MgAlInGeO<sub>6</sub> [R3] / r2SCAN / volume 10.1 Å³ per atom